Simulation summary

1. V₂AgGa (No. 11): vdW-DF2 density of states N(E) averaged over approximately E_F ± 0.4 eV 0.916 states/eV per atom
2. Sr2Ni3 (Cmce): DFT (PBEsol) density of states N(E) averaged over approximately E_F ± 0.4 eV 0.827 states/eV per atom, G_VRH 28.41 GPa, isotropic Young's modulus in the Voigt–Reuss–Hill (VRH) scheme 74.12 GPa, Poisson's ratio (Hill) 0.304, speed of sound (longitudinal, polycrystalline) 4.098 km/s, S-wave velocity of the polycrystalline material 2.173 km/s
3. CoPt4Ni3Si8 (Pm), Fe substituting for Pt (site 1 of 4), 1 in 8: DFT (PBEsol) density of states N(E) averaged over approximately E_F ± 0.4 eV 0.275 states/eV per atom
4. BaAu2GeSn (P4/nmm): DFT (PBEsol) density of states N(E) averaged over approximately E_F ± 0.4 eV 0.426 states/eV per atom
5. Au4Ag7 (P-6m2), Pt substituting for Au (11-fold site), 1 in 16: optB86b-vdW density of states N(E) averaged over approximately E_F ± 0.4 eV 0.288 states/eV per atom
6. Ti2ZnN (P63/mmc): DFT-LDA density of states N(E) averaged over approximately E_F ± 0.4 eV 0.566 states/eV per atom
7. CdPd₈Te₆ (No. 1), distant dopant pair: HSE06 hybrid DFT density of states N(E) averaged over approximately E_F ± 0.4 eV 0.369 states/eV per atom
8. BaMgZn₂Ga₂ (No. 164), neutral point defect V_Ga, 24-site supercell: r2SCAN meta-GGA density of states N(E) averaged over approximately E_F ± 0.4 eV 0.416 states/eV per atom
9. Y6RuO12 (R-3): vdW-DF2 density of states N(E) averaged over approximately E_F ± 0.4 eV 0.260 states/eV per atom, spin polarization near the Fermi level 76.67 %, maximum atom-resolved spin moment 1.360 Bohr magnetons
10. SrVCoP₂ (No. 119), point defect Ni_Co, 1 of 5 replaced: DFT (PBEsol) density of states N(E) averaged over approximately E_F ± 0.4 eV 0.804 states/eV per atom, spin polarization near the Fermi level 9.73 %, net μ_spin per cell 2.977 Bohr magnetons, maximum atom-resolved spin moment 0.520 Bohr magnetons
11. Ta₂NbN₃ (No. 174), point defect W_Nb, 1 of 6 replaced: r2SCAN meta-GGA density of states N(E) averaged over approximately E_F ± 0.4 eV 0.165 states/eV per atom
12. Sc₂GeTe (No. 194), point defect Sb_Ge, 1 of 8 replaced: DFT (PBEsol) density of states N(E) averaged over approximately E_F ± 0.4 eV 0.318 states/eV per atom
13. Y₈SbAs₃Te₄ (No. 166), neutral point defect Yᵢ, 32-site supercell: r2SCAN meta-GGA density of states N(E) averaged over approximately E_F ± 0.4 eV 0.454 states/eV per atom
14. SrNi₄O₈ (No. 166), point defect Si_O (site 1 of 2), 1 of 16 replaced: DFT (PBEsol) density of states N(E) averaged over approximately E_F ± 0.4 eV 0.518 states/eV per atom, spin polarization near the Fermi level 30.14 %, net μ_spin per cell 7.756 Bohr magnetons, maximum atom-resolved spin moment 1.258 Bohr magnetons
15. WAl5 (P6322), Mo substituting for W, 1 in 6: DFT (PBEsol) density of states N(E) averaged over approximately E_F ± 0.4 eV 0.197 states/eV per atom
16. Mg₃Y₄Sn (No. 166): OFR2 density of states N(E) averaged over approximately E_F ± 0.4 eV 0.776 states/eV per atom
17. BaIrP (No. 64): r2SCAN+rVV10 density of states N(E) averaged over approximately E_F ± 0.4 eV 0.431 states/eV per atom
18. ThAsS (No. 129): r2SCAN meta-GGA (remark: doubtful) density of states N(E) averaged over approximately E_F ± 0.4 eV 0.365 states/eV per atom
19. Ta2Ni3Zn (P63/mmc): vdW-DF3-opt1 density of states N(E) averaged over approximately E_F ± 0.4 eV 1.075 states/eV per atom
20. CaIrB (C2/m): DFT-LDA density of states N(E) averaged over approximately E_F ± 0.4 eV 0.291 states/eV per atom
21. Ag₃CuAl₂ (No. 156), point defect Zn_Al (site 2 of 2), 1 of 8 replaced: HSE06 hybrid DFT density of states N(E) averaged over approximately E_F ± 0.4 eV 0.228 states/eV per atom
22. BaCu₄As₂ (No. 166), point defect Sn_As, 1 of 8 replaced: BEEF-vdW density of states N(E) averaged over approximately E_F ± 0.4 eV 0.293 states/eV per atom
23. Mg₂Zr₄CN (No. 164): DFT (PBEsol) density of states N(E) averaged over approximately E_F ± 0.4 eV 0.690 states/eV per atom
24. La₂Fe₃ (No. 164), point defect Mn_Fe (6-fold site), 1 of 18 replaced: r2SCAN meta-GGA density of states N(E) averaged over approximately E_F ± 0.4 eV 0.975 states/eV per atom, spin polarization near the Fermi level -26.64 %, net μ_spin per cell 37.26 Bohr magnetons, maximum atom-resolved spin moment 3.046 Bohr magnetons
25. CrAl₇ (No. 225): rev-vdW-DF2 density of states N(E) averaged over approximately E_F ± 0.4 eV 0.521 states/eV per atom, spin polarization near the Fermi level -3.76 %, maximum atom-resolved spin moment 2.716 Bohr magnetons
26. NiAs-type SnCu (P63/mmc), Al substituting for Sn, 1 in 16: SG4 density of states N(E) averaged over approximately E_F ± 0.4 eV 0.289 states/eV per atom
27. TaW₃S₅Te₃ (No. 6): HSE06 hybrid DFT density of states N(E) averaged over approximately E_F ± 0.4 eV 0.317 states/eV per atom
28. Pd9NiSn2 (P4/mmm): r2SCAN meta-GGA (remark: not the ground state; doubtful) density of states N(E) averaged over approximately E_F ± 0.4 eV 1.009 states/eV per atom, G_VRH 47.27 GPa, isotropic Young's modulus in the Voigt–Reuss–Hill (VRH) scheme 130.0 GPa, elastic stiffness c11 206.9 GPa, elastic stiffness c12 155.4 GPa, elastic stiffness c13 157.8 GPa
29. La6Ge3I5 (P-1), neutral La vacancy (next to 4 Ge and 2 I), 28-atom cell: DFT-LDA density of states N(E) averaged over approximately E_F ± 0.4 eV 0.426 states/eV per atom
30. Hf3Cu2Zn3 (P-62m): r2SCAN+rVV10 density of states N(E) averaged over approximately E_F ± 0.4 eV 0.728 states/eV per atom
31. Ca₂Pd₃AuSi₄ (No. 115): r2SCAN+SOC density of states N(E) averaged over approximately E_F ± 0.4 eV 0.443 states/eV per atom
32. TaPdZn2 (P4/mmm), neutral Pd-on-Ta antisite, 32-atom cell: r2SCAN+SOC density of states N(E) averaged over approximately E_F ± 0.4 eV 0.447 states/eV per atom